DFT results

1. GB diffusion of Cu in fcc Rh, Σ9 (221)[1-10] symmetric tilt boundary: r2SCAN (remark: this method missed its lab check) relative energy of substitutional Cu, referenced to the most stable Cu state there 0.00 eV, ΔE(Cu_Rh–V_Rh) vs. the lowest-energy Cu configuration there 1.31 eV, interstitial or interstitialcy Cu defect energy, with the most stable Cu state there as zero 0.97 eV